Computed values

SrCaRhH₅ (space group P4/nmm, no. 129)
functional: r²SCAN
crystallographic density Dx: 3.85 g/cm3
decomposition energy ΔEd (compound minus competing phases): 0 meV atom⁻¹
cohesive energy: 3.30 eV atom⁻¹

MnBr₂ (space group I-42d, no. 122)
functional: r2SCAN+U+rVV10
crystallographic density Dx: 3.86 g/cm3
experiment: MnBr2 (hexagonal, P-3m1): density 4.39 g/cm³

LaPd2In (space group Fm-3m)
functional: r²SCAN
crystallographic density Dx: 9.08 g/cm3
decomposition energy ΔEd (compound minus competing phases): 104 meV atom⁻¹
cohesive energy: 4.38 eV atom⁻¹
density of states at the Fermi energy: 0.56 per eV per atom

Li₂IrGa (space group F-43m, no. 216)
functional: r²SCAN
crystallographic density Dx: 8.74 g/cm3
cohesive energy: 3.73 eV atom⁻¹
density of states at the Fermi energy: 0.27 per eV per atom